Calculated properties

Y6SiSe5 [C2/m] was studied in r2SCAN, where its heat of formation equals -1.9 eV atom⁻¹.